Computed values

cubic ScPtCuGa in F-43m
functional: PET-OMat-S (machine-learned potential)
volume: 15.8 Å³ per atom

trigonal LaPtAlO6 in P312
functional: BLYP
volume: 13.8 Å³ per atom

trigonal ZrSe2O6 in P-3m1
functional: SCAN+rVV10
volume: 15.5 Å³ per atom

B2 WMo in Pm-3m, ε_biax = +1% in the (001) plane
functional: r²SCAN
volume: 16.0 Å³ per atom

triclinic CdBiAsO5 in P-1, ε_biax = -3% in the (001) plane
functional: r²SCAN
volume: 14.0 Å³ per atom

Mo3Ir2Cu3 in R32
functional: HSE
volume: 13.9 Å³ per atom

hexagonal Sc2ZrO in P63/mmc
functional: r²SCAN
volume: 17.5 Å³ per atom

Sr5Ag in P4/mmm
functional: r²SCAN
volume: 46.5 Å³ per atom